Simulation summary

reaction [Sn(HO$_{2}$)(OH)$_{5}$]²⁻ + H$_{2}$O$_{2}$ ⇌ [Sn(HO$_{2}$)$_{2}$(OH)$_{4}$]²⁻ + H$_{2}$O in aqueous solution, ligand, in any protonation state: peroxide; LC-ωPBE-D3(BJ)/SMD//B3LYP-D4 with no outer waters (remark: not checked against measurements, and ωB97M-V/SMD's mean absolute error on binding constants is 8.1 log units); log10 of the equilibrium constant at 25 °C: 1.6
complexation equilibrium [TiOCl$_{2}$(H$_{2}$O)$_{3}$] + H⁺ + Cl⁻ ⇌ [TiCl$_{3}$(OH)(H$_{2}$O)$_{2}$] + H$_{2}$O in aqueous medium; PBE0-D3(BJ)/SMD//B3LYP-D4 with no outer waters and a literature proton hydration energy (remark: not checked against measurements, and ωB97M-V/SMD's mean absolute error on binding constants is 8.1 log units; a structure keeps a stray imaginary mode); log10 of the equilibrium constant at 25 °C: 6.2
[Ti(OH)$_{4}$(H$_{2}$O)$_{2}$](aq) + C$_{3}$H$_{7}$NO$_{2}$ ⇌ [Ti(C$_{3}$H$_{6}$NO$_{2}$)(OH)$_{3}$(H$_{2}$O)](aq) + 2 H$_{2}$O, ligand, in any protonation state: L-alaninate; ωB97M-V/SMD//B3LYP-D4 with no outer waters (remark: not checked against measurements, and ωB97M-V/SMD's mean absolute error on binding constants is 8.1 log units); log10 of the equilibrium constant at 25 °C: 8.7; standard Gibbs energy of reaction at 25 °C: -49.4 kJ/mol
[WO$_{2}$(OH)$_{2}$(H$_{2}$O)$_{2}$](aq) + C$_{2}$H$_{2}$O$_{4}$ ⇌ [WO(C$_{2}$O$_{4}$)(OH)$_{2}$(H$_{2}$O)](aq) + 2 H$_{2}$O, ligand, in any protonation state: oxalate; r²SCAN-D4/SMD//B3LYP-D4 with no outer waters (remark: not checked against measurements, and ωB97M-V/SMD's mean absolute error on binding constants is 8.1 log units); log10 of the equilibrium constant at 25 °C: 5.1
the aqueous equilibrium [SiO2(OH)2]²⁻ + C6H5NO2 ⇌ [SiO2(C6H4NO2)(OH)]²⁻ + H2O, ligand, in any protonation state: picolinate; ωB97M-V/SMD//B3LYP-D4 with no outer waters (remark: not checked against measurements, and ωB97M-V/SMD's mean absolute error on binding constants is 8.1 log units); log10 of the equilibrium constant at 25 °C: -4.1; standard Gibbs energy of reaction at 25 °C: 23.2 kJ/mol
the aqueous equilibrium [HfF5(OH)]²⁻ + HF ⇌ [HfF6]²⁻ + H2O; ωB97M-V/SMD//B3LYP-D4 with 12 explicit outer waters plus a DLPNO-CCSD(T) correction found without them (remark: not checked against measurements, and ωB97M-V/SMD's mean absolute error on binding constants is 1.8 log units); log10 of the equilibrium constant at 25 °C: 6.9
formation of [Si(C$_{6}$H$_{6}$O$_{7}$)(OH)$_{3}$]⁻ and H$_{2}$O from [SiO(OH)$_{3}$]⁻ and C$_{6}$H$_{8}$O$_{7}$ in aqueous media, ligand, in any protonation state: citrate; ωB97M-V/SMD//B3LYP-D4 with 12 explicit outer waters (remark: not checked against measurements, and ωB97M-V/SMD's mean absolute error on binding constants is 1.8 log units); log10 of the equilibrium constant at 25 °C: 4.0; standard Gibbs energy of reaction at 25 °C: -22.6 kJ/mol
ligand exchange [Sn(OH)$_{6}$]²⁻ + C$_{2}$H$_{2}$O$_{4}$ → [Sn(C$_{2}$O$_{4}$)(OH)$_{4}$]²⁻ + 2 H$_{2}$O in water, ligand, in any protonation state: oxalate; ωB97M-V/SMD//B3LYP-D4 with 12 explicit outer waters (remark: not checked against measurements, and ωB97M-V/SMD's mean absolute error on binding constants is 1.8 log units); log10 of the equilibrium constant at 25 °C: 16.5; standard Gibbs energy of reaction at 25 °C: -94.4 kJ/mol
ligand-exchange equilibrium [Zr(OH)$_{4}$(H$_{2}$O)$_{2}$] + HF ⇌ [ZrF(OH)$_{3}$(H$_{2}$O)$_{2}$] + H$_{2}$O in water; PBE0-D3(BJ)/SMD//B3LYP-D4 with no outer waters (remark: not checked against measurements, and ωB97M-V/SMD's mean absolute error on binding constants is 8.1 log units); log10 of the equilibrium constant at 25 °C: 11.6
the aqueous equilibrium [AsO2(OH)2]⁻ + C4H6O6 ⇌ [As(C4H3O6)(OH)3]⁻ + H2O, ligand, in any protonation state: L-tartrate; r²SCAN-D4/SMD//B3LYP-D4 with 12 explicit outer waters (remark: not checked against measurements, and ωB97M-V/SMD's mean absolute error on binding constants is 1.8 log units); log10 of the equilibrium constant at 25 °C: -1.4
binding of HF to [MoO$_{4}$]²⁻ in water to give [MoO$_{3}$F(OH)]²⁻; LC-ωPBE-D3(BJ)/SMD//B3LYP-D4 with no outer waters (remark: not checked against measurements, and ωB97M-V/SMD's mean absolute error on binding constants is 8.1 log units); log10 of the equilibrium constant at 25 °C: 1.8
aqueous ligand substitution [RuF2(OH)2(H2O)2] + HF → [RuF3(OH)(H2O)2] + H2O; ωB97M-V/SMD//B3LYP-D4 with 12 explicit outer waters (remark: not checked against measurements, and ωB97M-V/SMD's mean absolute error on binding constants is 1.8 log units); log10 of the equilibrium constant at 25 °C: -0.4; standard Gibbs energy of reaction at 25 °C: 2.3 kJ/mol
the aqueous equilibrium [Sb(HO2)(OH)5]⁻ + H2O2 ⇌ [Sb(HO2)2(OH)4]⁻ + H2O, ligand, in any protonation state: peroxide; PBE0-D3(BJ)/SMD//B3LYP-D4 with no outer waters (remark: not checked against measurements, and ωB97M-V/SMD's mean absolute error on binding constants is 8.1 log units); log10 of the equilibrium constant at 25 °C: -0.6
[Zr(OH)$_{2}$(H$_{2}$O)$_{6}$]²⁺ + C$_{3}$H$_{4}$O$_{4}$ = [Zr(C$_{3}$H$_{3}$O$_{4}$)(OH)(H$_{2}$O)$_{5}$]²⁺ + 2 H$_{2}$O (aqueous), ligand, in any protonation state: malonate; ωB97M-V/SMD//B3LYP-D4 with no outer waters (remark: not checked against measurements, and ωB97M-V/SMD's mean absolute error on binding constants is 8.1 log units); log10 of the equilibrium constant at 25 °C: 4.4; standard Gibbs energy of reaction at 25 °C: -25.3 kJ/mol
[Ti(OH)$_{4}$(H$_{2}$O)$_{2}$](aq) + C$_{6}$H$_{8}$O$_{7}$ ⇌ [Ti(C$_{6}$H$_{5}$O$_{7}$)(OH)(H$_{2}$O)$_{2}$](aq) + 3 H$_{2}$O, ligand, in any protonation state: citrate; r²SCAN-D4/SMD//B3LYP-D4 with no outer waters (remark: not checked against measurements, and ωB97M-V/SMD's mean absolute error on binding constants is 8.1 log units); log10 of the equilibrium constant at 25 °C: 13.4
ligand-exchange equilibrium [Hf(OH)$_{4}$(H$_{2}$O)$_{2}$] + H$_{3}$PO$_{4}$ ⇌ [Hf(HPO$_{4}$)(OH)$_{2}$(H$_{2}$O)$_{3}$] + H$_{2}$O in water, ligand, in any protonation state: phosphate; PBE0-D3(BJ)/SMD//B3LYP-D4 with no outer waters (remark: not checked against measurements, and ωB97M-V/SMD's mean absolute error on binding constants is 8.1 log units); log10 of the equilibrium constant at 25 °C: 10.4
aqueous equilibrium [MoO3(OH)]⁻ + C9H7NO ⇌ [MoO3(C9H6NO)(H2O)]⁻, ligand, in any protonation state: 8-hydroxyquinolinate; r²SCAN-D4/SMD//B3LYP-D4 with no outer waters (remark: not checked against measurements, and ωB97M-V/SMD's mean absolute error on binding constants is 8.1 log units); log10 of the equilibrium constant at 25 °C: 0.1
ligand-exchange equilibrium [Ta(C$_{3}$H$_{2}$O$_{4}$)(OH)$_{3}$(H$_{2}$O)] + C$_{3}$H$_{4}$O$_{4}$ ⇌ [Ta(C$_{3}$H$_{2}$O$_{4}$)(C$_{3}$H$_{3}$O$_{4}$)(OH)$_{2}$(H$_{2}$O)] + H$_{2}$O in water, ligand, in any protonation state: malonate; ωB97M-V/C-PCM//B3LYP-D4 with no outer waters (remark: not checked against measurements, and ωB97M-V/SMD's mean absolute error on binding constants is 8.1 log units); log10 of the equilibrium constant at 25 °C: -2.5
aqueous equilibrium [ReO3(OH)(H2O)] + Cl⁻ + H⁺ ⇌ [ReO3Cl(H2O)2]; ωB97M-V/SMD//B3LYP-D4 with 12 explicit outer waters plus a DLPNO-CCSD(T) correction found without them (remark: not checked against measurements, and ωB97M-V/SMD's mean absolute error on binding constants is 1.8 log units; a species may have a lower form); log10 of the equilibrium constant at 25 °C: -0.1
formation of [Si(C$_{2}$H$_{3}$O$_{2}$)$_{2}$(OH)$_{3}$]⁻ and H$_{2}$O from [Si(C$_{2}$H$_{3}$O$_{2}$)(OH)$_{4}$]⁻ and C$_{2}$H$_{4}$O$_{2}$ in aqueous media, ligand, in any protonation state: acetate; DLPNO-CCSD(T)/CBS//B3LYP-D4 plus ωB97M-V/SMD solvation with no outer waters (remark: not checked against measurements, and ωB97M-V/SMD's mean absolute error on binding constants is 8.1 log units); log10 of the equilibrium constant at 25 °C: 1.2
[TaO(OH)$_{3}$(H$_{2}$O)$_{2}$](aq) + C$_{3}$H$_{4}$O$_{4}$ ⇌ [Ta(C$_{3}$H$_{2}$O$_{4}$)(OH)$_{3}$(H$_{2}$O)](aq) + 2 H$_{2}$O, ligand, in any protonation state: malonate; PBE0-D3(BJ)/SMD//B3LYP-D4 with no outer waters (remark: not checked against measurements, and ωB97M-V/SMD's mean absolute error on binding constants is 8.1 log units); log10 of the equilibrium constant at 25 °C: 9.4
the aqueous equilibrium [TaO(OH)3(H2O)2] + C4H7NO4 ⇌ [Ta(C4H5NO4)(OH)3] + 3 H2O, ligand, in any protonation state: L-aspartate; LC-ωPBE-D3(BJ)/SMD//B3LYP-D4 with no outer waters (remark: not checked against measurements, and ωB97M-V/SMD's mean absolute error on binding constants is 8.1 log units); log10 of the equilibrium constant at 25 °C: 11.5
aqueous equilibrium [NbO(OH)4(H2O)]⁻ + C6H8O7 ⇌ [Nb(C6H5O7)(OH)3]⁻ + 3 H2O, ligand, in any protonation state: citrate; ωB97M-V/C-PCM//B3LYP-D4 with no outer waters (remark: not checked against measurements, and ωB97M-V/SMD's mean absolute error on binding constants is 8.1 log units); log10 of the equilibrium constant at 25 °C: 19.0
the aqueous equilibrium [Sb(OH)4]⁻ + C6H6O2 ⇌ [Sb(C6H4O2)(OH)2]⁻ + 2 H2O, ligand, in any protonation state: catecholate; ωB97M-V/SMD//B3LYP-D4 with 12 explicit outer waters plus a DLPNO-CCSD(T) correction found without them (remark: not checked against measurements, and ωB97M-V/SMD's mean absolute error on binding constants is 1.8 log units); log10 of the equilibrium constant at 25 °C: 10.0
the aqueous equilibrium [MoO2(O2)2]²⁻ + H2O2 ⇌ [MoO(O2)3]²⁻ + H2O, ligand, in any protonation state: peroxide; ωB97M-V/C-PCM//B3LYP-D4 with no outer waters (remark: not checked against measurements, and ωB97M-V/SMD's mean absolute error on binding constants is 8.1 log units); log10 of the equilibrium constant at 25 °C: 2.8
ligand-exchange equilibrium [Zr(OH)$_{4}$(H$_{2}$O)$_{2}$] + NH$_{2}$OH ⇌ [Zr(NH$_{2}$O)(OH)$_{3}$(H$_{2}$O)$_{2}$] + H$_{2}$O in water, ligand, in any protonation state: hydroxylamine; ωB97M-V/SMD//B3LYP-D4 with 12 explicit outer waters plus a DLPNO-CCSD(T) correction found without them (remark: not checked against measurements, and ωB97M-V/SMD's mean absolute error on binding constants is 1.8 log units); log10 of the equilibrium constant at 25 °C: 4.1
reaction [TiF$_{5}$(OH)]²⁻ + HF ⇌ [TiF$_{6}$]²⁻ + H$_{2}$O in aqueous solution; PBE0-D3(BJ)/SMD//B3LYP-D4 with 12 explicit outer waters (remark: not checked against measurements, and ωB97M-V/SMD's mean absolute error on binding constants is 1.8 log units); log10 of the equilibrium constant at 25 °C: 5.6
[Sb(OH)$_{4}$]⁻(aq) + Cl⁻(aq) + H⁺(aq) ⇌ [SbCl(OH)$_{3}$]⁻(aq) + H$_{2}$O; ωB97M-V/C-PCM//B3LYP-D4 with no outer waters and a literature proton hydration energy (remark: not checked against measurements, and ωB97M-V/SMD's mean absolute error on binding constants is 8.1 log units); log10 of the equilibrium constant at 25 °C: 15.3
the aqueous equilibrium [Hf(OH)4(H2O)2] + Br⁻ + H⁺ ⇌ [HfBr(OH)3(H2O)2] + H2O; r²SCAN-D4/SMD//B3LYP-D4 with 12 explicit outer waters (remark: not checked against measurements, and ωB97M-V/SMD's mean absolute error on binding constants is 1.8 log units; a species may have a lower form); log10 of the equilibrium constant at 25 °C: -1.3
the aqueous equilibrium [Sb(OH)3] + C3H4O4 ⇌ [Sb(C3H2O4)(OH)(H2O)] + H2O, ligand, in any protonation state: malonate; DLPNO-CCSD(T)/CBS//B3LYP-D4 plus ωB97M-V/SMD solvation with no outer waters (remark: not checked against measurements, and ωB97M-V/SMD's mean absolute error on binding constants is 8.1 log units); log10 of the equilibrium constant at 25 °C: -0.7
the aqueous equilibrium [WO2F2(H2O)2] + HF ⇌ [WOF3(OH)(H2O)] + H2O; ωB97M-V/SMD//B3LYP-D4 with 12 explicit outer waters (remark: not checked against measurements, and ωB97M-V/SMD's mean absolute error on binding constants is 1.8 log units); log10 of the equilibrium constant at 25 °C: -0.2; standard Gibbs energy of reaction at 25 °C: 1.4 kJ/mol
binding of HF to [TiOF$_{4}$]²⁻ in water to give [TiF$_{5}$(OH)]²⁻; PBE0-D3(BJ)/SMD//B3LYP-D4 with no outer waters (remark: not checked against measurements, and ωB97M-V/SMD's mean absolute error on binding constants is 8.1 log units); log10 of the equilibrium constant at 25 °C: 8.2